Computed values

At the r2SCAN+U+rVV10 level, KCaTiCl6 [C2/c] shows a computed E_gap of 1.79 eV.